Computed values

With r2SCAN+rVV10, we obtain for monoclinic CaZrNI3 (space group P21/c, monoclinic) an electrons' least distance to the next band, among the states near their edge of 1.42 eV, a holes' least distance to the next band, among the states near their edge of 0.04 eV, a distance from the electrons' edge to the other spin's of 0.00 eV, a distance from the holes' edge to the other spin's of 0.00 eV and a mean electron mass within the layers of 0.31 mₑ. Calculations on cubic Sr2YPaO6 (space group Fm-3m, cubic) with r²SCAN yield an electrons' least distance to the next band, among the states near their edge of 0.01 eV and a holes' least distance to the next band, among the states near their edge of 0.00 eV.